DFT results

| Crystal | Space group | Case | Method | Remark | Result |
|---|---|---|---|---|---|
| Zr3GeO8 | I-42m | Mo substituting for Ge, 1 in 4 | r2SCAN | - | lattice constant a 5.032 Å; lattice constant c 10.47 Å; mean distance from the doped site to its 4 nearest neighbours 1.930 Å; change in volume per atom 0.503 % |
| Ba₂Au₃SnSb₄ | No. 21 | yttrium-for-barium substitution, 1 out of 6 | HSE06 | - | substitution energy 0.78 eV |
| SrZnRhSn₂ | No. 129 | - | r2SCAN | doubtful | density of states within about 0.2 eV of the Fermi level 0.442 states/eV per atom |
| TiAl2 | I41/amd | Mn substituting for Al (next to 8 Al and 4 Ti), 1 in 16 | HSE06 | doubtful: it includes the strain energy of another functional's geometry | substitution energy 0.84 eV |
| lanthanum cobalt oxide | No. 62 | (0 0 1)-oriented surface, slab thickness = 8.1 Å | r2SCAN | - | net magnetic moment 0.50 μB/atom |
| CaRh₆As₄ | No. 187 | silicon-for-arsenic substitution (9-fold site), 1 out of 12 | MS0 | - | density of states within about 0.4 eV of the Fermi level 0.438 states/eV per atom |
| Ca₂Zn₃Ga₄Sn | No. 115 | neutral vacancy on the gallium sublattice (site 2 of 3), vs. pure elements, 30 atoms/cell | AM05 | doubtful: it includes the strain energy of another functional's geometry | formation energy 1.37 eV |
| ZnIn₆SiN₈ | No. 111 | aluminum-for-silicon substitution, 1 out of 4 | r2SCAN | - | largest spin moment on one atom 0.065 μB |